[harmonic transition-state theory on RPBE//rev-vdW-DF2] the reaction AlH(CH3)Cl* → AlH(CH3)* + Cl* on Al/Ir-terminated IrAl(110) (remark: a bond is so stretched that an adsorbate may be little more than its pieces): base-10 logarithm of the forward reaction rate constant in s⁻¹ at 200 °C = 9.2, base-10 logarithm of the forward reaction rate constant in s⁻¹ at 300 °C = 9.8, base-10 logarithm of the forward reaction rate constant in s⁻¹ at 400 °C = 10.2, log10 of the reverse rate constant in s⁻¹ at 300 °C, per site at unit coverages = 11.5